formula & symmetry & system & functional & calculated Kane energy of the transition across the least direct gap [eV] \\
\hline
NbBr$_4$ & #12 & - & r2SCAN+D4 & 0.02 \\
rock-salt LiCl & Fm-3m & gap: G0W0, wavelength: 157, thickness: 500 & r²SCAN & 11.75 \\
Nb$_3$O$_2$Cl$_5$ & #58 & - & r2SCAN+rVV10 & 0.00 \\
PbSn(OH)$_4$ & #5 & gap: HSE06, wavelength: 589, thickness: 500 & r2SCAN+rVV10 & 0.94 \\